Calculated properties

With r2SCAN+rVV10 with HSE06 band edges, we obtain for a Co(10-10) [P63/mmc] contact to NdBO3(100) [Pnma] (remark: this method failed a lab check: a barrier's change between two metals on one substrate; 4f levels left out) an n-SBH of 2.67 eV and a p-SBH of 3.75 eV.

Calculations on a ZrH2(101) [I4/mmm] contact to LiF(100) [Fm-3m] with r2SCAN+rVV10 with HSE06 band edges (remark: this method failed a lab check: a barrier's change between two metals on one substrate) yield an n-SBH of 5.06 eV and a p-SBH of 6.79 eV.

Calculations on Zr on Si(110) with r2SCAN with HSE06 band edges yield an n-SBH of 0.451 eV and a p-SBH of 0.668 eV. In experiments on Zr on Si, the Schottky barrier for electrons is 0.55 eV (n-type) and the Schottky barrier for holes is 0.55 eV ((111) face, p-type, polycrystalline contact, photoresponse).

Calculations on a Hf(0001) [P63/mmc] contact to SiC2N4(111) [Pn-3m] with r2SCAN+rVV10 with HSE06 band edges (remark: this method failed a lab check: a barrier's change between two metals on one substrate) yield an n-SBH of 3.13 eV and a p-SBH of 2.44 eV.

Calculations on a Ru7B3(10-10) [P63mc] contact to MgF2(100) [P42/mnm] with r2SCAN+rVV10 with HSE06 band edges (remark: this method failed a lab check: a barrier's change between two metals on one substrate) yield an n-SBH of 3.04 eV and a p-SBH of 6.59 eV.

Calculations on a film of IrGe on InGaAs2(001) with r2SCAN with HSE06 band edges (remark: this method failed a lab check: a barrier's change between two contacts on one III–V crystal; this method failed a lab check: a barrier's change between two nitrides or other such compounds on Si or Ge) yield an n-SBH of 0.104 eV and a p-SBH of 0.415 eV.

With r2SCAN+rVV10 with HSE06 band edges, we obtain for Pt(001) on Y2SiO5(001) (X2 oxyorthosilicate structure) an n-SBH of 4.09 eV.

With r2SCAN+rVV10 with HSE06 band edges, we obtain for the Ti(0001)/β-YF3-structured YF3(001) interface an n-SBH of 3.28 eV.